Computed values

Formula & Symmetry & System & measured & Theory & Remark & Result \\
\hline
Cd4HgSe5 & I-4m2 & (100) surface, 6.5 Å film & - & DFT (PBEsol) & - & electron affinity 4.3 eV \\
GaMnNbNi & F-43m, #216 & - & - & TPSS & - & DOS within ~0.4 eV of EF 0.840 states/eV per atom \\
monoclinic Pt3Si & - & point defect As_Si, 1 out of 8 & - & DFT (r2SCAN) & - & substitution energy 1.8 eV \\
BiCsSn(10-10) slab & P63mc, #186 & 4.0-Å-thick slab & - & DFT (r2SCAN) & - & theoretical direct gap Eg,dir 0.431 eV \\
AlPt6Zn8 & R-3, #148 & - & - & DFT (r2SCAN) & - & DOS within ~0.4 eV of EF 0.364 states/eV per atom \\
Al2Ba2Zn & C2/m, #12 & point defect Au_Zn, 1 out of 7 & - & optB88-vdW & - & DOS within ~0.4 eV of EF 0.747 states/eV per atom \\
Ti4SiN2 & Cmcm & - & - & HSEsol & - & theoretical energy gap 0.0 eV \\
FrLi2P & Pmmn & - & - & hybrid DFT (HSE06) & - & cell volume per atom 26 Å³/atom \\
BaHfO7Sn2 & C2, #5 & - & - & SG4 & - & directionally averaged hole effective mass (harmonic mean) 2.727 m_0 \\
Cu6InSi & Pmm2 & neutral Cu-on-Si antisite, 32-atom cell & - & DFT (r2SCAN) & - & DOS within ~0.4 eV of EF 0.287 states/eV per atom \\
NiPZr4 & P4/mcc, #124 & point defect Pt_Ni, 12.5% Pt doping & - & hybrid DFT (HSE06) & - & DOS within ~0.4 eV of EF 0.656 states/eV per atom \\
Cu2Y3Zn4 & - & (001) surface slab, thickness ≈ 8 Å, indices referred to the ordered cell & - & DFT (PBEsol) & - & a 4.322 angstrom; unit-cell edge length b 10.28 angstrom; mean NN distance 2.638 angstrom; vertical height h between the lowest and highest atoms 5.577 angstrom \\
stannite-type AZTS & - & point defect Pd_Sn, 1 out of 4 & - & hybrid DFT (HSE06) & - & theoretical E_gap (HOMO-LUMO) 0.000 eV \\
InS3Si & C2/m, #12 & 2D sheet, number of layers: 1 & - & r2SCAN+rVV10 & - & electron affinity 4.3 eV \\
L12 Rh3Sc(311) slab & - & 4.7-Å-thick slab & - & DFT (r2SCAN) & - & work function Φ 4.5 eV \\
rutile magnesium difluoride(110) slab & P42/mnm, #136 & 9.8-Å-thick slab & - & DFT (PBEsol) & - & E_surf 0.7 J/m² \\
Au9CuIn2 & P4/mmm, #123 & point defect Co_Au (site 4 of 4), 1 out of 18 & - & DFT (PBEsol) & doubtful & total magnetic moment per cell 1.41 μ_B \\
AlAu2Hf3 & Fd-3m, #227 & neutral point defect Au_Al, 24-atom supercell & - & r2SCAN+SOC & - & theoretical E_gap (HOMO-LUMO) 0.000 eV \\
keatite (SiO2) & P43212 & Ir substituting for Si (site 1 of 2), 1 in 12 & - & DFT (r2SCAN) & doubtful: the run may have ended in a false, metastable or unconverged electronic or spin state & total magnetic moment per cell 1 μ_B; largest local spin magnetic moment μ_spin 0.487 μ_B \\
Co2FeRh6Ti3 & C2/m, #12 & - & - & DFT (LDA) & not the ground state & net magnetization 0.2 μ_B/atom \\
Nb2Mn3Ge & P63/mmc & - & - & PET-OMat-S (machine-learned potential) & - & cell volume per atom 14 Å³/atom \\
CuGaSi2Sr(100) slab & I-4m2, #119 & 6.4-Å-thick slab & - & HSEsol & - & DOS within ~0.2 eV of EF 0.240 states/eV per atom \\
O3SnTi & - & neutral point defect V_Sn in a sheet, 30-atom supercell & - & DFT (PBEsol) & doubtful & electron affinity 3.6 eV \\
Al4Ta2Zr & I4/mmm, #139 & neutral point defect V_Ta, 28-atom supercell & - & DFT (PBEsol) & - & DOS within ~0.4 eV of EF 0.518 states/eV per atom \\
BaCl6InLi(11-20) slab & P312, #149 & 6.6-Å-thick slab & - & hybrid DFT (HSE06) & - & mean NN distance 2.429 angstrom; slab thickness between the outermost nuclei 6.188 angstrom; smallest interatomic separation 2.247 angstrom \\
Cd3HgSSe3 & Amm2, #38 & - & - & SCAN+rVV10 & - & average electron effective mass 0.05 m_0 \\
Au2Cu3Pt & C2/m, #12 & neutral point defect O_i, vs. pure elements, 36 atoms/cell & - & DFT (r2SCAN) & - & E_f 0.8 eV \\
ZrTa2AlC2 & P63/mmc & neutral Zr-on-Al antisite, 48-atom cell, from the pure elements & - & hybrid DFT (HSE06) & doubtful: it includes the strain energy of another functional's geometry & E_f 1.0 eV \\
α-quartz germanium oxide & - & point defect Se_O, 16.7% Se doping & undoped GeO2 (hexagonal, quartz type, P3121): band gap = 6.6 eV & DFT (r2SCAN) & - & theoretical max. energy gap near EF 2.315 eV; theoretical E_gap (HOMO-LUMO) 2.315 eV \\
AlFe2Mn & F-43m, #216 & neutral point defect V_Mn, 32-atom supercell & - & DFT (r2SCAN) & - & DOS within ~0.4 eV of EF 0.941 states/eV per atom; spin polarisation in the vicinity of the Fermi level -2.78 %; largest local spin magnetic moment μ_spin 3.330 μ_B \\
Se4SiSn2 & Cm, #8 & - & - & TASK & - & directionally averaged hole effective mass (harmonic mean) 0.262 m_0 \\
HfNb2Sn & P21/m & (010) surface, 3.6 Å film & - & DFT (r2SCAN) & - & theoretical energy gap 0.0 eV \\